{"compound": "Au2Sn2Sb (gold tin antimonide)", "space_group": "Cmc2_1, #36", "method": "r²SCAN", "near-Fermi-level density of states (DOS, window half-width ≈ 0.2 eV) [states/eV per atom]": 0.395}
{"compound": "TaMoCuAl8 intermetallic", "space_group": "Cm, #8", "system": "V_Al⁰ (next to 8 Al, 2 Cu and 2 Ta), calculated in a cell of 33 atoms", "method": "r²SCAN-L", "near-Fermi-level density of states (DOS, window half-width ≈ 0.4 eV) [states/eV per atom]": 0.323}
{"compound": "GaAl4AsSb4", "space_group": "Imm2", "system": "(100) surface, 8.6 Å film", "method": "r²SCAN+rVV10", "E_vac − E_VBM [eV]": 5.2}
{"compound": "Nb3W4Mo4 intermetallic", "system": "(100) slab, slab thickness of about 14 Å, indexed in the ordered cell, W atoms nearest the surface replaced with Ta", "method": "GGA-PBEsol", "average nearest-neighbor distance [Å]": 2.712, "thickness d from the bottommost to the topmost atom [Å]": 12.85, "distance from a substituent to the closest unsubstituted atom of the slab [Å]": 2.676}
{"compound": "InAl3P2As2", "space_group": "Amm2, #38", "system": "V_Al⁰ (site 1 of 2), 32-atom supercell, elemental reference states", "method": "r²SCAN", "defect formation energy [eV]": 4.0}
{"compound": "RuGeSi", "space_group": "P4/nmm, #129", "system": "(001) face, 16.1 Å thick film", "method": "LDA", "remark": "doubtful: it includes the strain energy of another functional's geometry", "surface formation energy [J m⁻²]": 1.3}
{"compound": "MgNb4O10", "space_group": "P1", "system": "Ti substituting for Nb (site 4 of 4), 1 in 8", "method": "AM05", "substitutional energy [eV]": -1.3}
{"compound": "strontium tungstate", "space_group": "Cmc2_1, #36", "method": "HSE", "computed energy gap [eV]": 3.6}
{"compound": "ZrSnS4 (zirconium tin sulfide)", "space_group": "Pmc2_1, #26", "system": "atomically thin sheet, 2-layer slab", "method": "LAK", "E_vac − E_CBM [eV]": 6.1}
{"compound": "MgScAu2", "space_group": "P63/mmc", "system": "(10-10) surface, 11.8 Å film", "method": "r²SCAN", "average nearest-neighbor distance [Å]": 2.711, "film thickness t from the outermost nuclear positions [Å]": 10.32, "shortest nearest-neighbor distance [Å]": 2.648}
{"compound": "NaCaLuH6 (sodium calcium lutetium hydride)", "space_group": "P-6, #174", "system": "Lu_Na⁰, calculated in a cell of 54 atoms", "method": "r²SCAN+D3(BJ)", "computed largest energy gap near the Fermi level [eV]": 3.588, "computed electronic gap between occupied and empty levels [eV]": 0.000}
{"compound": "MgHf2Ga9", "space_group": "P4/mmm", "system": "neutral Hf vacancy, 24-atom cell", "method": "EV93", "near-Fermi-level density of states (DOS, window half-width ≈ 0.4 eV) [states/eV per atom]": 0.394}